According to binary-encounter-Bethe (BEB) theory on G0W0 levels//ωB97X-D3(BJ), gaseous SiClBrI (name: bromochloroiodosilyl radical) (remark: not checked against measurements) has an electron impact energy at maximum σ_ion of 58 eV. At the rev-vdW-DF2//r²SCAN+rVV10 level, the removal of one surface atom as Ta(g) on initially bare TaN(100) in its cubic phase, after O-for-N substitution of 2.6 N per nm² at 2 O per N (0.77 nm² cell) (remark: not checked against measurements; a rebuilt layer, which a real surface needn't reach; an upper bound; r2SCAN+rVV10's magnetism here may be an artefact; the starting surface has a lower form) shows a lowest removal energy found among the sites, with any ligands supplied by the surface of 9.42 eV. According to HSE06 on r²SCAN geometries, an O atom (neighbours Ga at 1.92 Å (which has 5 O), Ga at 1.99 Å (6 O), Ga at 2.11 Å (5 O), In at 2.30 Å (4 O); 3.49 Å from the defect) at an O vacancy holding one H (charge 0; as H on metal; the missing O was bonded to 1 In and 2 Ga; nearest metals Ga at 2.0 Å, Ga at 2.3 Å, In at 2.4 Å, In at 2.7 Å and In at 3.5 Å) in amorphous ternary oxide containing indium and gallium in a mole ratio of 1 to 1 (remark: a learned potential made the glass; this form is never the stable one in HSE06) has a s contribution to the local spin moment in the PAW sphere of 0.006 electrons and a p-orbital spin population in the atom's PAW sphere of 0.065 electrons. According to RPBE on r²SCAN geometries, Cd diffusion by exchange with a vacancy in WC (#187) (on C's site, paired with a vacancy of C, rich limits set by the pure elements or spontaneous vacancies, ignoring other compounds) (remark: the same calculation in r2SCAN missed its lab check; an upper bound; diffusion in real samples may be far faster) has an Ea for diffusion, equilibrium cv, W-rich of 4.37 eV and an Ea for diffusion, equilibrium cv, C-rich of 4.78 eV. At the RPBE//r²SCAN+rVV10 level, the reaction HF(g) → HF(surface, split or whole) on AlN(0001), with NH2 on three in four of the top Al atoms and NH3 on the rest, after adsorbing 2.0 HF per nm² (1.00 nm² cell) (remark: not checked against measurements; the polar slab has an unscreened field) shows an average ΔE of reaction over the coverage range from zero to the present coverage of -1.76 eV and a mean energy change of the reaction on going from 1.0 nm⁻² to this coverage of -1.76 eV. At the rev-vdW-DF2 level, an ordered monolayer of the thiol C12H26S (R-SH → RS* + ½ H2, R = dodecyl) on bare Ti(0001) (5.39 molecules per nm², 2 per cell) (remark: this kind of calculation missed its lab check; r2SCAN+rVV10's magnetism here may be an artefact; such tilts were far too large; without spin, though the layer may be magnetic) shows a tail tilt ⟨θ⟩ from the surface normal of 28.5 °. According to PBEsol ΔSCF on r²SCAN+rVV10 geometries, a C atom (in C3H9O4Si; bonded to 3 H and O; one of 2 alike) of the adsorbed product of the step O-SiMe2(OMe)* + O3 → O-SiMe(OMe)(OOOMe)* (earlier: SiMe2(OMe)2 binds at O-H and loses OMe as MeOH) on α-cristobalite SiO2(101) surface with 4.9 single silanol groups per nm² (coverage 0.61 per nm²) (remark: its lab check passed, but had no case like this; the product may have lower forms) has a C 1s BE (vs. E_vac of the adsorbate-free surface, one-point calibration to experiment) of 292.10 eV. According to optB86b-vdW on r²SCAN geometries, Cr migration by the vacancy mechanism in IrAl (Pm-3m) (on Al's site, paired with a vacancy of Al) (remark: not checked against measurements; activation energies built on it missed their lab check) has a migration barrier in all three dimensions of 3.25 eV and an E_saddle,max (solute hops) − E_min (solute–vacancy pair) of 3.25 eV. At the r2SCAN meta-GGA level, an O atom (bonded to 4 In; 3.52 Å from the defect) at interstitial H (charge -1; as H on metal; nearest metals Zn at 1.9 Å, In at 1.9 Å, In at 2.1 Å, In at 3.1 Å and In at 3.2 Å) in amorphous In-Ga-Zn oxide (In:Ga:Zn = 3:1:1) (remark: not checked against measurements; a learned potential made the glass; usually not the lowest form at this charge; includes a lasting rearrangement of the glass; without the cell's charged background, about 0.2 eV higher per unit of positive charge; with the core hole its sign may differ) shows an initial-state contribution to the O 1s binding energy shift from the average over O atoms in the defect-free film of 0.70 eV and an initial-state O 1s core-level shift (CLS) from the same atom's binding energy in the pristine structure of 0.20 eV. At the r²SCAN+rVV10 level, the reaction P=O + HCl → P(Cl)-OH of one molecule with one P=O bond in borophosphosilicate glass (Si28B6P4O75, B:P:Si = 3:2:14) (at one 1.45 Å bond picked for a low transition state and for a low product, with the attacked P bonded to 4 O, and the double bond's O to 1 P) (remark: the glass is a bond-switching model) shows a ΔZPE of the pre-reaction complex (vs. free molecule + bare glass) of 0.05 eV, a ΔZPE‡ relative to the separated gas molecule and glass host of 0.10 eV and a ZPE correction to ΔE_rxn (relative to the separated gas molecule and glass) of 0.15 eV. At the PBEsol ΔSCF on r²SCAN geometries level, F on O's site next to N on O's site in rhombohedral LaAlO3 (R-3c) (charge 0, atom: F with 2 Al at 1.96 to 2.08 Å and 4 La at 2.60 to 2.87 Å, part of the defect) (remark: such values missed their lab check, which had only other elements) shows a ΔEB(F 1s) relative to F_O (q = +1) of -0.24 eV. At the r2SCAN meta-GGA level, the Si dangling bond backed by N_2O, with added Br, in the interface region of Si4O5N2 on a Si(001) substrate (1.9 Å into the amorphous Si4O5N2 from interface 1) (remark: one site in one model; the site was built around H, so may be tight; a lower structure may be missing; not checked against measurements) shows a bromine binding energy (positive when bound, relative to the free atom) for a charge-conserving reaction at q = 0 of 3.70 eV, an Eb vs. free Br atom (EF = EV of Si, positive if bound) of 3.02 eV, a binding energy Eb with respect to a free Br atom (EF at Si mid-gap, Eb > 0 if bound) of 3.40 eV and a binding energy Eb with respect to a free Br atom (EF at the Si CBM, Eb > 0 if bound) of 3.70 eV. At the r²SCAN+rVV10//rev-vdW-DF2 level, the reaction Me-amd* → CH3NC(CH3)NCH2* + H* on Ru(10-15) precovered with 23.6 B per nm² (1.35 nm² cell, Me-amd: N,N'-dimethylacetamidinate) (remark: the same calculation in rev-vdW-DF2 missed its lab check on clean surfaces' barriers; the surface itself rearranges; the layer rearranges into a higher form than its reference, and a lower one may exist; the barrier may be far too high, as the path may not begin at the reactant's lowest pose; the search may have missed a lower arrangement of the layer; the barrier may be too low, as DFT didn't follow the whole path) shows a transition-state energy relative to the adsorbed reactant of 1.30 eV. At the r²SCAN+rVV10 level, the reaction Hf* + 4 F* + 4 C2H6(g) → Hf(C2H5)4(g) + 4 HF(g) at the added Hf atom (originally bonded to 6 F) on HfF4(100) with a single extra HfF4 formula unit (1.52 nm² cell) (remark: this method missed its lab check on which materials etch) shows an energy change of the overall reaction per etched atom of 12.27 eV. According to r2SCAN meta-GGA, an O atom (bonded to 4 Zn; 2.61 Å from the defect) at an O vacancy with one H 2.3 Å away (charge -1; as H on metal; the missing O was bonded to 1 In and 4 Zn; the metals nearest to the vacant site are Zn at 1.5 Å, Zn at 1.7 Å, Zn at 2.0 Å, Zn at 2.4 Å and In at 2.4 Å) in amorphous ternary oxide containing indium and zinc in a mole ratio of 1 to 5 (remark: not checked against measurements; a learned potential made the glass; it may ionize in a larger cell; metals trap two of the electrons, and in HSE06 such forms are almost never as stable as charge +1; without the cell's charged background, about 0.2 eV higher per unit of positive charge; with the core hole its sign may differ) has an initial-state contribution to the O 1s binding energy shift from the average over O atoms in the defect-free film of -0.36 eV and an initial-state O 1s core-level shift (CLS) from the same atom's binding energy in the pristine structure of -0.19 eV. At the rev-vdW-DF2 level, an ordered monolayer of the thiol C11H22S (R-SH → RS* + ½ H2, R = undec-10-enyl) on Ni(111) (clean surface) (4.81 molecules per nm², 1 per cell) (remark: not checked against measurements) shows an average reaction energy per adsorbate (uncoated surface and gas as reference, negative = favourable) of -2.45 eV, a grafting energy per unit area from the vapour onto the ungrafted surface (negative = favourable) of -11.8 eV/nm² and a work function of the unfunctionalized surface of 5.36 eV. At the ωB97X-D3(BJ) level, gaseous RuHCl5 (remark: spin-contaminated; a species has a lower, rearranged form) shows a permanent dipole moment of 0.42 D. At the HSE06 hybrid DFT level, a Hg_Ga center in β-Ga2O3 (#12) (charge +1, spin 1, on the Ga site with 6 O at a mean 2.00 Å, about Cs symmetry, nucleus: Ga with 4 O at 1.82 to 1.86 Å, 3.39 Å from the atom with the most spin, mean of 2 alike) shows a ⁶⁹Ga quadrupole coupling constant of 15.4 MHz, an EFG asymmetry (Vxx − Vyy)/Vzz of 0.34, a ∫(ρ↑ − ρ↓) dV over the atom's Voronoi cell of 0.000 electrons, an atomic s spin population ρs (PAW sphere) of -0.002 electrons, a p-orbital spin population in the atom's PAW sphere of -0.002 electrons and a d contribution to the site's PAW-sphere spin magnetisation of 0.004 electrons. According to r2SCAN meta-GGA, an O atom (bonded to 4 In; 2.46 Å from the defect) at an O vacancy with one H 3.8 Å away (charge -1; as H on metal; the missing O was bonded to 3 In and 1 Zn; the metals nearest to the vacant site are Zn at 1.8 Å, In at 1.8 Å, In at 2.2 Å, Zn at 2.9 Å and In at 3.2 Å) in amorphous In-Zn oxide (In:Zn = 2:1) (remark: not checked against measurements; a learned potential made the glass; it may ionize in a larger cell; metals trap two of the electrons, and in HSE06 such forms are almost never as stable as charge +1; without the cell's charged background, about 0.2 eV higher per unit of positive charge; with the core hole its sign may differ) has an initial-state contribution to the O 1s binding energy shift from the average over O atoms in the defect-free film of 0.04 eV and an initial-state O 1s core-level shift (CLS) from the same atom's binding energy in the pristine structure of -0.11 eV. According to optB88-vdW on rev-vdW-DF2 geometries, an ordered monolayer of the alcohol C18H38O (R-OH → RO* + ½ H2, R = octadecyl) on Rh(111) (clean surface) (5.36 molecules per nm², 1 per cell) (remark: this kind of calculation missed its lab check; such changes were mostly too negative; noisy by about 0.05 eV) has a work function shift relative to the uncoated surface of -1.61 eV. According to r2SCAN meta-GGA, ordered Bi-for-Ge substitution (1 per 16 Ge sites) in Ge (#227) (neutral Ge15Bi cell of symmetry F-43m, in tension along [111], other stresses relaxed) has a lateral strain in the [1-10] direction at 11.9% elongation of -1.9 %. At the optB88-vdW//rev-vdW-DF2 level, H2* → 2 H* on silicon-terminated NiSi2(111) precovered with 7.8 chlorine atoms per square nanometre (1.15 nm² cell) (remark: the same calculation in rev-vdW-DF2 missed its lab check on clean surfaces' barriers; a stray imaginary mode, so a lower structure may lie near; DFT didn't follow the whole path; it binds differently on the clean surface) shows a transition-state energy relative to that on the clean surface, both referenced to the gas phase of 0.36 eV. At the r²SCAN+rVV10//rev-vdW-DF2 level, the SiH3N(CH3)2* → SiH2N(CH3)2* + H* step on Si-terminated TaSi2(10-12) at a CH3O precoverage of 7.9 nm⁻² (1.53 nm² cell) (remark: the same calculation in rev-vdW-DF2 missed its lab check on clean surfaces' barriers; the surface itself rearranges; the layer rearranges into a lower form than its reference; an adsorbed state may be short-lived; it may split as it lands; the layer has a lower arrangement that the search missed; counts from the reactant's rearranged layer; the top may be too high, as its layer is in a higher form than the reactant's; the search may have missed a lower arrangement of the layer; may include a further rebuilding of the surface) shows a transition-state energy relative to the adsorbed reactant of 0.73 eV. At the r²SCAN + T-matrix level, a Si_i center in α-Al2O3 (charge +2) (remark: not checked against measurements; the defect's scattering is probably a little low; a charged defect's resonance can depend on the cell's size) shows a lowest resonance frequency in phonon scattering from the phase shifts, including broad resonances of 4.9 THz. At the RPBE on rescaled r²SCAN geometries level, a freestanding NW (wire axis ∥ [110], D = 2.29 nm) of Ag (#225) (69 atoms per repeat, 300 K, current along the wire) (remark: not checked against measurements) shows a ballistic conductance for a Fermi level shift of -0.2 eV of 43.6 G₀, a ballistic conductance for a Fermi level shift of -0.1 eV of 45.7 G₀, a ballistic conductance for a Fermi level shift of +0.1 eV of 48.1 G₀ and a ballistic conductance for a Fermi level shift of +0.2 eV of 48.3 G₀. According to PBEsol + Landauer transport, a Σ19 (116)[1-10] symmetric tilt bicrystal of bcc W with N at the grain boundary (interstitial, 1.62 solute atoms per nm²) (remark: the same calculation in r2SCAN missed its lab check on pure metals' clean boundaries; may not be converged) has a change in specific resistance relative to the clean grain boundary of -0.1 fΩ m², an area-specific resistance of 1.08 fΩ m², an average electron reflection coefficient of 50.9 % and a Landauer conductance per unit cross-sectional area of 0.4716 ×10¹⁵ S/m². According to a mean-field microkinetic model on r²SCAN+rVV10//rev-vdW-DF2 (worse than guessing on published processes), the Ni(CO)4/Al(CH3CH(CH2)CH3)3 thermal ALD process for Ni2Al3 on the Al-terminated Ni2Al3(10-11) surface (doses: 10 Pa for 2 s then 100 Pa for 10 s, with 5 s purges) (remark: this model missed its lab check; growth from the precursor alone may be false; the model has no sink for the precursor's carbon, so any that stays limits growth; unlimited, CVD-like growth from an endless supply of gas, off the film's composition, with solid C favoured; the co-reactant alone keeps depositing its own metal; not yet steady) has a net growth per cycle (GPC) of Al at 200 °C of 1300 atoms/nm², a net growth per cycle (GPC) of Ni at 200 °C of 1.8 atoms/nm², a net growth per cycle (GPC) of Al at 300 °C of 90000 atoms/nm² and a net growth per cycle (GPC) of Ni at 300 °C of 280 atoms/nm². At the r²SCAN+rVV10 with HSE06 band edges level, an As_i center in MgZnSe2 (#115) (an ordered alloy) (remark: a lower state may be missing) shows a lowest stable charge state of -1 e. According to rev-vdW-DF2, O2(ads) on the clean (001) surface of tetragonal W2N isotypic with β-Mo2N (coverage 0.68 per nm², reacted: split into 2 × O (on W), 1 O-O bond opened) (remark: the same calculation in r2SCAN+rVV10 missed its lab check; the surface is metastable, as it has a lower form; other products may be lower) has a reactive chemisorption energy, gas-phase reference (negative = exothermic) of -7.37 eV. According to HSE06+D3(BJ)//r²SCAN+rVV10, one Fe adatom on 4H-polytype SiC(0001) with every top Si capped by one H (remark: the same calculation in r2SCAN+rVV10 missed its lab check on metal adatoms) has an energy of adsorption from the free atom (negative for stable adsorption) of -0.972 eV. According to DD-PBE0 on HSE06 geometries, the (F_O + Ge_Y) complex in cubic Y2O3 (#206) (charge -1, spin 1/2, on the Y site with 6 O at a mean 2.28 Å, about C1 symmetry, nucleus: Y with 6 O at 2.28 to 2.32 Å, 3.29 Å from the atom with the most spin) has a ∫(ρ↑ − ρ↓) dV over the atom's Voronoi cell of 0.051 electrons. At the r²SCAN+rVV10 level, Sc/W co-doped tetragonal Hf0.5Zr0.5O2 (P42/nmc) with 12.5% Sc and 6.25% W on the cation sites (stress-free, one quasi-random Hf13Zr13Sc4W2O64 cell) (remark: this method missed its lab check; the tetragonal cell is distorted, and is tetragonal only on average) shows a relative energy with respect to the ferroelectric Pca2_1 phase of 15.0 meV per formula unit.